DFT results

At the r2SCAN+rVV10 level, ordered Sb₂Se₁.₅S₁.₅ (P2₁/m) shows an E(VB) − E(VB−1) of 0.00 eV.